Simulation summary

CaPdNiP₂, slab cut parallel to the (100) plane, ca. 8 Å thick, outermost calcium exchanged for barium; hybrid DFT (HSE06); calculated E_gap 0.00 eV
AgCdHgAlTe4 in I-4; hybrid DFT (HSE06); GH 16.34 GPa; Hill Young's modulus EH 43.43 GPa; mixing enthalpy with respect to I-42m AgHg₂AlTe₄ and I-42m AgCd₂AlTe₄ 0.843 meV per atom; VRH Poisson's ratio 0.329; longitudinal acoustic velocity (polycrystalline average) 3.263 km/s; polycrystalline shear wave velocity 1.647 km/s